Calculated properties

crystal & space group & case & method & remark & result \\
\hline
hydroxylated α-Al$_2$O$_3$(0001) slab carrying 15.3 bridging OH groups per square nanometre & - & reaction O-H* + Al2Cl6 → O-Al2Cl5* + HCl (first ligand exchange), lateral cell size 1.37 nm² & rev-vdW-DF2//r2SCAN+rVV10 & not checked against measurements; a bond of the adsorbed molecule has already changed & energy change on reactant adsorption (adsorbed minus separated) -3.12 eV \\
amorphous Ga-Zn oxide (Ga:Zn = 5:1) & - & O atom (bonded to 3 Ga; 2.64 Å from the defect) at an O vacancy (charge +2; the missing O was bonded to 3 Ga; nearest metals Ga at 1.8 Å, Ga at 1.9 Å, Ga at 2.6 Å, Ga at 3.2 Å and Ga at 3.3 Å) & r2SCAN meta-GGA & not checked against measurements; a learned potential made the glass; includes a lasting rearrangement of the glass; without the cell's charged background, about 0.2 eV higher per unit of positive charge; with the core hole its sign may differ & initial-state O 1s binding energy relative to the average for oxygen in the defect-free film 0.20 eV; change in the atom's initial-state O 1s binding energy on introducing the defect 0.23 eV \\
6-atom Nb nucleus on a Ta(110) substrate & - & no reaction with the surface & r2SCAN+rVV10 & this method missed its lab check & E(heaped or upright) − E(flat-lying) 0.71 eV \\
β-Si$_3$N$_4$(0001) surface terminated with 6.0 NH$_2$ and 6.0 NH per nm² & - & band of the bend of NH bonded to two Si (the highest in wavenumber of 3 such; one mode per cell) at the reacting site after the step N-H* + Si(nPr)Cl3 → N-Si(nPr)Cl2* + HCl, A$_{cell}$ = 1.5 nm² & r2SCAN+rVV10 & such values missed their lab check in r2SCAN+rVV10; the product may have lower forms & harmonic frequency 1297 cm⁻¹ \\
amorphous In-Ga-Zn oxide (In:Ga:Zn = 1:2:1) & - & Ga atom (bonded to 4 O; 3.94 Å from the defect) at an O vacancy with one H 3.5 Å away (charge -1; as H on metal; the missing O was bonded to 1 In and 2 Ga; the metals nearest to the vacant site are In at 1.5 Å, Ga at 1.7 Å, In at 2.6 Å, Ga at 2.9 Å and Ga at 3.2 Å) & r2SCAN meta-GGA & such values missed their lab check; a learned potential made the glass; metals trap two of the electrons, and in HSE06 such forms are almost never as stable as charge +1 & quadrupole interaction constant C_Q of the ⁷¹Ga nucleus 22.1 MHz; η (EFG) 0.12 \\
adsorbate-free Ru(0001) & - & band of the C-H stretch of CH2 bonded to C and three Ru (the higher in wavenumber of 2 such; one mode per cell) at the reacting site after the step ZnEt* → Zn* + Et* (earlier: ZnEt2 dissociates at its bond to Et), A$_{cell}$ = 1.0 nm² & rev-vdW-DF2 & not checked against measurements; the product may have lower forms & I$_{IR}$ per cell (E ⊥ surface) 0.7 km/mol \\
PtAl & P213 & free-standing 3.1 nm thick (110) film, 54 atomic layers, both faces Al-terminated and cut 0.65 Å above the next Al/Pt layer & r2SCAN meta-GGA & - & optimized spacing between layers 1 and 2, counted from the top surface 0.554 Å; optimized spacing between layers 2 and 3, counted from the top surface 0.600 Å; optimized spacing between layers 3 and 4, counted from the top surface 0.278 Å \\
ferroelectric LiTaO$_3$ & R3c, rhombohedral & Cu on the Ta site & r2SCAN with HSE06 band edges & such peaks were too low in GaN; this method missed its lab check on levels & luminescence peak if a centre of charge -3 captures a hole radiatively 1.92 eV \\
bond-breaking step that turns adsorbed SiF$_4$ into adsorbed SiF$_3$ plus fluorine adatom on Co/Si-terminated CoSi$_2$(110) & - & - & RPBE//rev-vdW-DF2 & not checked against measurements & reaction energy at infinite separation of the adsorbed species -0.12 eV \\
amorphous phase of As$_2$Se$_3$ & - & reaction As-Se + H2 → As-H + H-Se of one molecule with one As-Se bond, mean from a sample of 3 typical bonds & r2SCAN on r2SCAN+rVV10 geometries & barely checked against measurements; a learned potential made the glass; probably about 0.2 eV too low, to judge by coupled cluster on molecules; many such bonds gave no path; at some sites the attacked bond doesn't fully break & barrier height ΔE‡ relative to the infinitely separated molecule and glass 1.82 eV; E$_{act}$ with respect to the molecule's most favorable state next to the bond 1.35 eV \\
bare Cu(110) substrate & - & ordered monolayer of the phosphonic acid C8H19O3P (R-PO(OH)2 → RPO3H* + ½ H2, R = octyl), Γ = 4.46 molecules nm⁻², 2/cell & r2SCAN+rVV10 on rev-vdW-DF2 geometries & not checked against measurements & bare-substrate work function 4.55 eV \\
reaction Ni(iPr-dad)2(g) + 12 HCOOH(g) → Ni(s) + 4 HCN(g) + 24 CO(g) + 26 H2(g) & - & iPr-dad: 1,4-diisopropyl-1,4-diazabutadiene & ωB97M(2) with measured sublimation enthalpies & the same calculation in ωB97M-V missed its lab check & change in enthalpy on reaction, ΔH, at 298 K 25.72 eV \\
α-cristobalite SiO$_2$(101) with a single-silanol density of 4.9 nm⁻² & - & band of the rock of CH3 bonded to Si (the highest in wavenumber of 3 such; 3 modes per cell) at the reacting site before the step O-SiMe3* + Sn(NMe2)4 → O-Sn(NMe2)3* + SiMe3(NMe2) (earlier: SiMe3(NMe2) binds at O-H and loses NMe2 as HNMe2), A$_{cell}$ = 1.6 nm² & rev-vdW-DF2 & not checked against measurements & I$_{IR}$ per cell (E ⊥ surface) 22 km/mol \\
monoclinic HfO$_2$ & P2$_1$/c, monoclinic & O vacancy defect next to Ba on the Hf site, charge -1, spin 1/2, on the O site with 3 Hf at a mean 2.08 Å, about C1 symmetry, nucleus: Hf with 7 O at 2.03 to 2.26 Å, 3.5 Å from the atom with the most spin & r2SCAN on HSE06 geometries & - & net spin within the atom's Voronoi cell 0.008 electrons \\
amorphous In-Ga-Zn-O (In:Ga:Zn = 4:1:1) & - & O atom (neighbours In at 2.02 Å (which has 5 O), In at 2.03 Å (6 O), Zn at 2.09 Å (5 O); 3.99 Å from the defect) at an O vacancy (charge +2; the missing O was bonded to 4 In; nearest metals In at 2.0 Å, In at 2.6 Å, In at 2.6 Å, In at 2.7 Å and In at 3.6 Å) & LAK ΔSCF on r2SCAN geometries & not checked against measurements; a learned potential made the glass; includes a lasting rearrangement of the glass; without the cell's charged background, about 0.2 eV higher per unit of positive charge & O 1s XPS binding energy shift vs. the mean over O atoms in the defect-free film -0.76 eV \\
intermediate of the gas-phase ligand exchange Ru(CH2CHCH2)2(cod) + Al(CH3)3 → Ru(CH2CHCH2)(CH3)(cod) + Al(CH2CHCH2)(CH3)2 & - & singlet, with both the old and the new bonds; cod: 1,5-cyclooctadiene & ωB97X-D3(BJ) & - & r_Ru–C (bond cleaved in the reaction) 2.15 Å; Mayer bond order (MBO) of the Ru–C bond cleaved during the reaction 1.77; r_Al–C (bond cleaved in the reaction) 2.07 Å; Mayer bond order (MBO) of the Al–C bond cleaved during the reaction 0.62; ruthenium–carbon distance for the bond that the reaction forms 2.32 Å; Ru-C Mayer bond order (bond formed by the reaction) 0.55 \\
gaseous AlCl3(NCMe) & - & name: (acetonitrile)trichloroaluminium & binary-encounter-Bethe (BEB) theory on G0W0 levels//ωB97X-D3(BJ) & not checked against measurements & total electron impact ionisation cross-section at 12 eV 0.466 Å²; total electron impact ionisation cross-section at 15 eV 3.01 Å²; total electron impact ionisation cross-section at 20 eV 7.53 Å²; total electron impact ionisation cross-section at 30 eV 13.8 Å²; total electron impact ionisation cross-section at 50 eV 18.7 Å²; total electron impact ionisation cross-section at 70 eV 19.4 Å² \\
reaction Al(CH3CH(CH2)CH3)(EtCp)* → Al(CH3CH(CH2)CH3)* + (EtCp)* on Al-terminated Ni2Al3(10-11) & - & - & r2SCAN+rVV10//rev-vdW-DF2 & the same calculation in rev-vdW-DF2 missed its lab check; an adsorbate's ring lies on the surface, and has nearly left its metal; no saddle, as the path falls straight to the products & barrier along the proposed path, relative to the adsorbed reactant 0.13 eV \\
outward diffusion of F at the stepped Mo(321) surface & - & the most weakly bound atom of an adsorbed layer of 10.8 F atoms/nm² (6 per cell), with the others left on the surface, from its most stable site 2.15 to 4.3 Å deep to that up to 2.15 Å deep & rev-vdW-DF2 + harmonic transition-state theory & not checked against measurements & log10 of the rate coefficient in 1/s at 200 °C 9.7; log10 of the rate coefficient in 1/s at 300 °C 10.3; log10 of the rate coefficient in 1/s at 400 °C 10.7 \\
HfZrO4 & Cmmm & Ca on Hf's site & DD-RSH-CAM & - & (1-/1+) thermodynamic transition level above the valence band edge 1.36 eV; (1-/1+) thermodynamic transition level below the conduction band edge 5.16 eV; (2-/1-) thermodynamic transition level above the valence band edge 1.65 eV; (2-/1-) thermodynamic transition level below the conduction band edge 4.87 eV \\
Ge & Fd$\bar{3}$m, cubic & Ti_Ge at the 30° Shockley partial, Burgers vector 1/6⟨112⟩, line along ⟨110⟩, glide plane (111), core structure: glide set, with its core atoms paired along the line, one defect per 16.1 Å of line & r2SCAN meta-GGA & - & distance between Ti and its closest neighboring atom at the core, charge 0 2.49 Å; Löwdin atomic charge of Ti at the dislocation core (defect charge state 0) 0.78 e; distance from the dislocation core center to the most stable site, q = 0 1.5 Å; excess Voronoi volume of its most stable site in the clean dislocation core, for charge state 0 1.7 % \\
gaseous SnC2H6S in the saturated vapor over solid Sn3(Me)6S3 & - & molecular crystal, space group P21/c, Z = 8 in the primitive cell & rev-vdW-DF2 & this method missed its lab check on differences between like compounds; melting and decomposition are ignored; this method overstates metal-organics' vapor pressures, on average over tenfold; this functional's sublimation energies depend on the pseudopotentials & amount fraction at the temperature at which the equilibrium vapour pressure is 1 Torr 4.1e-14 \\
A-La$_2$O$_3$ & - & Si on the La site next to F on the O site, charge +1, spin 1/2, on the O site with 6 La at a mean 2.73 Å, about C1 symmetry, nucleus: La with 7 O at 2.32 to 2.88 Å, 3.76 Å from the atom with the most spin & PBEsol on HSE06 geometries & this charge is never the stable one; the cell is far too small for this state & net spin within the atom's Voronoi cell 0.107 electrons \\
amorphous gallium zinc oxide with an atomic Ga:Zn ratio of 2:1 & - & O atom (bonded to 3 Ga at 1.83 to 2.03 Å), pristine structure from quench run 7 & r2SCAN with semicore states & such values missed their lab check; a learned potential made the glass & oxygen-17 quadrupolar coupling C_Q 5.88 MHz \\